DFT results

| Crystal | Case | Functional | Remark | lg of the substrate-to-substrate uptake rate ratio, W(110) divided by HfO₂, T = 150 °C |
|---|---|---|---|---|
| pristine W(110) compared to a-HfO₂ with a surface OH density of 6.7 per nm² | initial uptake of tetrakis(dimethylamido)hafnium after the inhibitor pyrrole (100 Pa; a full layer wherever it stays), precursor partial pressure 10 Pa | transition-state theory on r2SCAN+rVV10 (no better than guessing on published processes) | this method missed its lab check on sticking probabilities; first steps on ideal surfaces, not a film's selectivity; one patch of a glass that a learned potential made; this approach missed its lab check on selectivity; uptake on HfO2 is rough; uptake on W(110) is rough | -11.0 |